Formula, System, Functional, Remark, ¹¹⁵In isotropic hyperfine constant [MHz], b(¹¹⁵In) (A∥ = a + 2b) [MHz]
c-In2O3, "Zn_In-Si_In pair, charge +1, spin 1/2, on the In site with 6 O at a mean 2.19 Å and the In site with 6 O at a mean 2.19 Å, about C1 symmetry, nucleus: In with 6 O at 2.10 to 2.29 Å, 2.2 Å from the atom with the most spin", hybrid DFT (HSE06), "a lower, rearranged state exists; the isotropic part lacks core polarization", -77.5, 0.84
InP, "H_i-B_In pair, charge 0, spin 1/2, about C3v symmetry, nucleus: In with 4 P at 2.56 to 2.57 Å, 10.76 Å from the atom with the most spin, mean of 3 alike", DD-PBE0 on HSE06 geometries, this charge is never the stable one; the isotropic part lacks core polarization, 8.34, 0.35